First-principles data

DD-RSH-CAM run on ZrSiO4 [I41/amd], Mn on Si's site (remark: the carriers may be the host's own; a charge may not be stable; this method missed its lab check) finished: highest thermodynamically stable charge state = 3 e
HSE run on hexagonal La₂O₃ [P3̄m1], Co_La (remark: a further charge may be stable; the carriers may be the host's own; a charge may not be stable; this method missed its lab check) finished: highest thermodynamically stable charge state = 4 e
r2SCAN with HSE06 band edges run on ordered Ga₀.₇₅Al₀.₂₅P [P4̄3m], Cr_Ga, alloy with an ordered atomic arrangement (remark: this method missed its lab check) finished: highest thermodynamically stable charge state = 1 e, lowest value of q among the stable charge states = -2 e
HSE run on ordered Ga₀.₂₅Al₀.₇₅P [P4̄3m], Cuᵢ, alloy with an ordered atomic arrangement (remark: a lower state may be missing; this method missed its lab check) finished: highest thermodynamically stable charge state = 1 e, lowest value of q among the stable charge states = 0.00 e
HSE run on InAl3As4 [P-43m], Te on As's site, an ordered alloy (remark: this method missed its lab check) finished: highest thermodynamically stable charge state = 1 e, lowest value of q among the stable charge states = 0.00 e
HSE run on ordered AlSb₀.₁₂₅As₀.₈₇₅ [F4̄3m], Hᵢ, alloy with an ordered atomic arrangement (remark: a lower state may be missing) finished: highest thermodynamically stable charge state = 1 e, lowest value of q among the stable charge states = -1 e
HSE run on ferroelectric LiTaO₃, Nb_Li finished: highest thermodynamically stable charge state = 4 e, lowest value of q among the stable charge states = -2 e
HSE run on ordered Mg₀.₅Zn₀.₅Se [P4̄m2], Au_Zn, alloy with an ordered atomic arrangement finished: highest thermodynamically stable charge state = 1 e, lowest value of q among the stable charge states = -1 e
r2SCAN+rVV10 with HSE06 band edges run on ordered Ga₀.₅Al₀.₅Sb [P4̄m2], I_Sb, alloy with an ordered atomic arrangement (remark: a further charge may be stable) finished: highest thermodynamically stable charge state = 2 e, lowest value of q among the stable charge states = 0.00 e
r2SCAN with HSE06 band edges run on BN [F4̄3m], Bi_B finished: highest thermodynamically stable charge state = 2 e, lowest value of q among the stable charge states = 0.00 e
HSE run on ordered Mg₀.₇₅Cd₀.₂₅Te [P4̄3m], Cr_Cd, alloy with an ordered atomic arrangement (remark: this method missed its lab check) finished: highest thermodynamically stable charge state = 1 e, lowest value of q among the stable charge states = -1 e
DD-RSH-CAM run on 2H-WSe₂, Moᵢ (remark: a lower state may be missing; a charge may not be stable; this method missed its lab check) finished: highest thermodynamically stable charge state = 3 e, lowest value of q among the stable charge states = -1 e
r2SCAN with HSE06 band edges run on tetragonal BaTiO₃ [P4mm], Na_Ti (remark: the perfect host is probably unstable at 0 K; a further charge may be stable) finished: highest thermodynamically stable charge state = 1 e, lowest value of q among the stable charge states = -3 e
HSE run on ordered In₀.₂₅Al₀.₇₅P [P4̄3m], La_In, alloy with an ordered atomic arrangement (remark: a charge may not be stable) finished: highest thermodynamically stable charge state = 1 e, lowest value of q among the stable charge states = 0.00 e
HSE run on tetragonal PbTiO₃ [P4mm], K_Pb (remark: not checked against measurements) finished: highest thermodynamically stable charge state = 0.00 e, lowest value of q among the stable charge states = -1 e
r2SCAN with HSE06 band edges run on ordered Hf₀.₅Zr₀.₅O₂ [P2₁], Crᵢ, alloy with an ordered atomic arrangement (remark: a lower state may be missing; a further charge may be stable) finished: highest thermodynamically stable charge state = 5 e, lowest value of q among the stable charge states = -2 e
DD-RSH-CAM run on trigonal Te, Agᵢ (remark: a lower state may be missing; this method missed its lab check) finished: highest thermodynamically stable charge state = 1 e, lowest value of q among the stable charge states = 0.00 e
DD-RSH-CAM run on InAlP2 [P-4m2], interstitial Li (remark: a lower state may be missing; this method missed its lab check) finished: highest thermodynamically stable charge state = 1 e, lowest value of q among the stable charge states = 0.00 e
HSE run on Al2SbAs [P-4m2], P on Al's site, an ordered alloy finished: highest thermodynamically stable charge state = 2 e, lowest value of q among the stable charge states = 0.00 e
DD-RSH-CAM run on Bi₃SbTe₆ [R3̄m], Ge_Te, chemically ordered alloy, 6c position with a first shell of 3 Bi at a mean radius of 3.07 Å (remark: a charge may not be stable; a further charge may be stable; this method missed its lab check) finished: highest thermodynamically stable charge state = 4 e, lowest value of q among the stable charge states = -2 e
DD-RSH-CAM run on monoclinic HfO₂, P_O, 4e site, 3 Hf + 1 O neighbors, mean distance 2.19 Å (remark: this method missed its lab check) finished: highest thermodynamically stable charge state = 7 e, lowest value of q among the stable charge states = -3 e
r2SCAN with HSE06 band edges run on zinc-blende ZnS [F4̄3m], Pt_Zn finished: highest thermodynamically stable charge state = 1 e, lowest value of q among the stable charge states = -2 e
HSE run on ordered Mg₀.₅Zn₀.₅O [Pmc2₁], Co_Mg, alloy with an ordered atomic arrangement (remark: this method missed its lab check) finished: highest thermodynamically stable charge state = 1 e, lowest value of q among the stable charge states = 0.00 e
r2SCAN+rVV10 with HSE06 band edges run on cristobalite-like GeSe2 [I-42d], interstitial W (remark: a lower state may be missing; a further charge may be stable) finished: highest thermodynamically stable charge state = 3 e